Calculated properties

Calculations on a C atom (in a molecule with no bond to the surface; bonded to 2 H, N and C) of intact adsorbed HNEtMe on SiO₂(101) (α-cristobalite, single SiOH: 4.9 nm⁻²) (at a coverage of 0.61/nm²) with r2SCAN ΔSCF on r2SCAN+rVV10 geometries (remark: its lab check passed, but had no case like this; at best metastable, as a reacted form is lower) yield a C 1s core ionization energy (relative to the vacuum level of the surface with no adsorbate, calibrated using one experimental peak) of 291.63 eV.

Calculations on a C atom (bonded to 3 H and Ga, and to Hf of the surface) of intact adsorbed GaMe3 on clean m-HfO₂(001) (at a coverage of 0.95/nm²) with HSE06 ΔSCF on r2SCAN+rVV10 geometries (remark: its lab check passed, but had no case like this; the surface is metastable, as it has a lower form) yield a C 1s core ionization energy (relative to the vacuum level of the surface with no adsorbate, calibrated using one experimental peak) of 289.02 eV.